Simulation summary

crystal & space group & functional & mean atomic volume [A^3/atom] \\
\hline
HfZnIn & P-6m2 & DFT-r2SCAN & 19.0 \\